DFT results

Mg2CdZn3O6 [R3] by LDA (remark: doubtful: it includes the strain energy of another functional's geometry) → mixing enthalpy with respect to P3m1 MgZnO₂ and P3m1 CdZnO₂ -4.928 meV per atom
Cd2 Mg1 O6 Zn3 [R3, No. 146] by HSE06+D3(BJ) (remark: doubtful: it includes the strain energy of another functional's geometry) → mixing enthalpy with respect to P3m1 MgZnO₂ and P3m1 CdZnO₂ -5.282 meV per atom